Computed values

BeZn5S6 [P3m1] was studied in PET-MAD-S 1.6 (machine-learned potential), where its minimum optical phonon frequency ω_min at the Γ point (imaginary modes negative) equals 44.75 cm-1, its κ_l,avg (300 K) equals 19.33 W/(m·K), its κ_lat ⊥ c at 300 K equals 21.27 W/(m·K), its κ_L,c(300 K) equals 15.45 W/(m·K) and its isotropic average of the lattice thermal conductivity tensor at 300 K in the absence of isotopic disorder equals 20.94 W/(m·K).
Within r2SCAN meta-GGA, SrAgP [P63/mmc] is found to have a minimum optical phonon frequency ω_min at the Γ point (imaginary modes negative) of 76.96 cm-1, a κ_l,avg (300 K) of 3.861 W/(m·K), a κ_lat ⊥ c at 300 K of 4.129 W/(m·K), a κ_L,c(300 K) of 3.325 W/(m·K) and an isotropic average of the lattice thermal conductivity tensor at 300 K in the absence of isotopic disorder of 3.896 W/(m·K).
Within DFT (PBEsol), Hg5SSe4 [R3m] is found to have a minimum optical phonon frequency ω_min at the Γ point (imaginary modes negative) of 17.07 cm-1.
orthorhombic BCr (+1.2% shear strain between [100] and [010]) was studied in SevenNet-l3i5 (machine-learned potential), where its minimum optical phonon frequency ω_min at the Γ point (imaginary modes negative) equals 194.5 cm-1.
trigonal SSeTe2Zr2 [P3m1] (at 0.5 GPa) was studied in r2SCAN+D3(BJ), where its minimum optical phonon frequency ω_min at the Γ point (imaginary modes negative) equals 26.14 cm-1.
Within HSE06 hybrid DFT, monoclinic RhTiZn [C2/c] is found to have a minimum optical phonon frequency ω_min at the Γ point (imaginary modes negative) of 93.55 cm-1.
Within r2SCAN meta-GGA, tetragonal Pb4SSe2Te [P4/mmm] is found to have a minimum optical phonon frequency ω_min at the Γ point (imaginary modes negative) of -70.10 cm-1.
Within rev-vdW-DF2, rhombohedral Au3Cs3P2 [R-3m] (+2.25% uniaxial strain along [11-20]) is found to have a minimum optical phonon frequency ω_min at the Γ point (imaginary modes negative) of 33.47 cm-1.
Within r2SCAN meta-GGA, hexagonal Cl3I3Y2 [P-6] (remark: doubtful: it relaxed to a cell whose proportions differ from the given one's by over 8%) is found to have a minimum optical phonon frequency ω_min at the Γ point (imaginary modes negative) of 32.12 cm-1, a relative permittivity ε_r (electronic contribution, averaged over directions) of 3.750, a directionally averaged long-wavelength refractive index of 1.937 and an optical birefringence (extraordinary minus ordinary) of 0.254.
cubic Ag4LaY [F-43m] was studied in PET-OMAD-S (machine-learned potential), where its minimum optical phonon frequency ω_min at the Γ point (imaginary modes negative) equals 55.50 cm-1.
Within DFT (PBEsol), MoCuNi2 [I4/mmm] is found to have a minimum optical phonon frequency ω_min at the Γ point (imaginary modes negative) of 186.7 cm-1, a phonon-limited in-plane resistivity ρ_ab at 300 K of 39.19 μΩ·cm, a ρ_c (phonon-limited, 300 K) of 53.02 μΩ·cm, an e-ph coupling constant of 0.495 and an average distance an electron travels between collisions at 300 K of 2.609 nm.
rhombohedral Pd3Se2 [R32] (at 5 GPa) was studied in HSE06 hybrid DFT, where its minimum optical phonon frequency ω_min at the Γ point (imaginary modes negative) equals 122.6 cm-1.
cubic F6MgSi [Fm-3m] was studied in PET-MAD-S 1.6 (machine-learned potential), where its minimum optical phonon frequency ω_min at the Γ point (imaginary modes negative) equals -84.39 cm-1.
Within r2SCAN meta-GGA, orthorhombic AgLiNb2Pd2 [Amm2] is found to have a minimum optical phonon frequency ω_min at the Γ point (imaginary modes negative) of -100.8 cm-1.
PbSe2 [I4/mcm] was studied in SevenNet-l3i5 (machine-learned potential), where its minimum optical phonon frequency ω_min at the Γ point (imaginary modes negative) equals 30.54 cm-1.
LiMoOsIn [F-43m] was studied in PET-MAD-S 1.6 (machine-learned potential), where its minimum optical phonon frequency ω_min at the Γ point (imaginary modes negative) equals 143.1 cm-1.